Computed values

Within DFT-r2SCAN, a periodically ordered alloy containing 1 O_Si per 16 Si lattice sites in Si [#227] (charge-neutral Si15O supercell, space group Imm2, [111] tensile loading, all other stresses zero) (remark: the cell distorts with no load, and only one orientation of that was followed) is found to have an elastic strain energy per atom under a tensile strain of 1% of 1.0 meV/atom, an elastic strain energy per atom under a tensile strain of 2.5% of 5.8 meV/atom, an elastic strain energy per atom under a tensile strain of 5% of 22.6 meV/atom, an elastic strain energy per atom under a tensile strain of 7.5% of 49.4 meV/atom, an elastic strain energy per atom under a tensile strain of 10% of 84.8 meV/atom and an elastic strain energy per atom under a tensile strain of 12.5% of 127.5 meV/atom.